Computed values

When Si-O bond breaking (silylated oxide or low-k film cluster: SiF3-OSi(CH3)3, etching species: HF2⁻, solvent: water) (3 extra explicit H2O, [etchant] = 1 M, associative pathway) is calculated with LC-ωPBE-D3(BJ)/SMD//B3LYP-D4 (remark: this method missed its lab check; no saddle was found, so a constrained structure stands in for it), the free energy of the Si–F bond-forming transition state TS1 relative to the isolated reactants at 25 °C is 33.5 kJ mol⁻¹.

We ran ωB97M-V/SMD//B3LYP-D4 on the Si–Si cleavage step in silicon wet etching by aqueous OH⁻ with N(CH3)4⁺ (cluster model Si(SiH3)F2-SiH3) (explicit solvation by 3 extra waters, 1 molar etchant in preassociated form, associative channel) (remark: this method missed its lab check; in ωB97M-V/SMD it lies below a neighboring minimum, so is no barrier from that side) and found that its free energy of activation from the separated reactants to the first transition state at 25 °C (Si–O bond formation with 2 hydrogen transfers) is 20.6 kJ mol⁻¹.

When aqueous Ga-As scission with H3PO4 as the etching species (Ga(OH)2(H2O)-AsH2 cluster for GaAs) (1 further explicit water, etchant at 1 mol/L, a path on which the metal first binds the new group) is calculated with ωB97M-V/SMD//B3LYP-D4 (remark: this method missed its lab check; includes the metal's uptake of water; the metal may hold too few waters), the free energy of the Ga–O bond-forming transition state TS1 relative to the isolated reactants at 25 °C is 10.8 kJ mol⁻¹, the Gibbs free energy of the first intermediate (bond intact, new non-water ligand on the metal) relative to the separated reactants at 25 °C is -37.1 kJ mol⁻¹, the Gibbs free energy change from the isolated reactants to the second transition state (involving 2 H transfers) at 25 °C is 30.2 kJ mol⁻¹, the G(INT2) − G(separated reactants) at 25 °C (bond intact, new non-aqua ligand on the metal) is -1.1 kJ mol⁻¹ and the Gibbs free energy change from the separated reactants to the product complex at 25 °C is -26.5 kJ mol⁻¹.

We ran ωB97M-V/C-PCM//B3LYP-D4 on the wet chemical oxidation of the Si-Si bond of Si(SiH3)(OH)2-SiH3 (Si cluster model) with aqueous H2O2 (multistep oxidation in 1 M etchant with 3 extra explicit solvent waters) (remark: this method missed its lab check; in ωB97M-V/SMD it lies below a neighboring minimum, so is no barrier from that side) and found that its ΔG_TS1 referenced to the separate reactants (Si–O bond making and H transfer, T = 25 °C) is 70.9 kJ mol⁻¹.

When the rupture of the Si–N linkage of SiF3–NH2 (a molecular model of silicon nitride) on reaction with the F⁻ ion in water (3 extra explicit H2O, [etchant] = 1 M, associative pathway) is calculated with ωB97M-V/SMD//B3LYP-D4 (remark: this method missed its lab check; no saddle was found, so a constrained structure stands in for it; in ωB97M-V/SMD it lies below a neighboring minimum, so is no barrier from that side), the free energy of the Si–F bond-forming transition state TS1 relative to the isolated reactants at 25 °C is 27.6 kJ mol⁻¹.

When aqueous-phase H2O2 oxidation of the Ge-H bond in the Ge(GeH3)F2-H cluster model of Ge (multistep oxidation in 1 M etchant with 3 extra explicit solvent waters) is calculated with r2SCAN-D4/SMD//B3LYP-D4 (remark: this method missed its lab check; in ωB97M-V/SMD it lies below a neighboring minimum, so is no barrier from that side), the free energy of activation from the separated reactants to the first transition state at 25 °C (Ge–O bond formation with 2 hydrogen transfers) is 29.3 kJ mol⁻¹.

When SiF3-OGe(OH)3 + F⁻(aq) (Si–O cleavage, SiGe oxide cluster model) (3 extra explicit H2O, [etchant] = 1 M, associative pathway) is calculated with ωB97M-V/C-PCM//B3LYP-D4 (remark: this method missed its lab check; no saddle was found, so a constrained structure stands in for it; in ωB97M-V/SMD it lies below a neighboring minimum, so is no barrier from that side), the free energy of the Si–F bond-forming transition state TS1 relative to the isolated reactants at 25 °C is 5.2 kJ mol⁻¹.

When the aqueous cleavage of the Si-F bond of Si(OSiH3)3-F (a cluster model of fluorinated SiO2) by HO2⁻ (keeping its O-O bond) (3 extra explicit H2O, [etchant] = 1 M, associative pathway) is calculated with LC-ωPBE-D3(BJ)/SMD//B3LYP-D4 (remark: this method missed its lab check; the vibrations don't confirm a saddle), the free energy of the Si–O bond-forming transition state TS1 relative to the isolated reactants at 25 °C is 32.0 kJ mol⁻¹.

We ran ωB97M-V/SMD//B3LYP-D4 on HF-induced scission of the Ge–O linkage of GeH3-OH in the aqueous phase (3 extra explicit H2O, [etchant] = 1 M, associative pathway) (remark: this method missed its lab check; in ωB97M-V/SMD it lies below a neighboring minimum, so is no barrier from that side) and found that its free energy of activation from the separated reactants to the first transition state at 25 °C (Ge–F bond formation with 2 hydrogen transfers) is 65.3 kJ mol⁻¹ and its Gibbs free energy change from the isolated reactants to the second transition state (involving 2 H transfers) at 25 °C is 65.0 kJ mol⁻¹.

When the hydrolytic cleavage in water of the silicon–fluorine bond on a halogen-etched silicon surface modeled as a SiH2(SiH3)–F cluster (+3 explicit H2O, pure H2O, associative) is calculated with LC-ωPBE-D3(BJ)/SMD//B3LYP-D4 (remark: this method missed its lab check; no saddle was found, so a constrained structure stands in for it), the free energy of the Si–O bond-forming transition state TS1 relative to the isolated reactants at 25 °C is 23.0 kJ mol⁻¹.

When the aqueous-phase Si-Si bond-breaking reaction of HF with SiH(GeH3)(SiH3)-SiH3 (a model compound for SiGe) (3 extra explicit H2O, [etchant] = 1 M, associative pathway) is calculated with ωB97M-V/C-PCM//B3LYP-D4 (remark: this method missed its lab check; in ωB97M-V/SMD it lies below a neighboring minimum, so is no barrier from that side), the free energy of activation from the separated reactants to the first transition state at 25 °C (Si–F bond formation with 2 hydrogen transfers) is 92.0 kJ mol⁻¹.

We ran ωB97M-V/C-PCM//B3LYP-D4 on Si–Ge bond cleavage by aqueous OH⁻ in Si(OSiH3)(GeH3)2-GeH3 (a cluster model of SiGe beneath its native oxide) (3 extra explicit H2O, [etchant] = 1 M, associative pathway) (remark: this method missed its lab check; in ωB97M-V/SMD it lies below a neighboring minimum, so is no barrier from that side) and found that its ΔG_TS1 referenced to the separate reactants (Si–O bond making and H transfer, T = 25 °C) is 29.8 kJ mol⁻¹.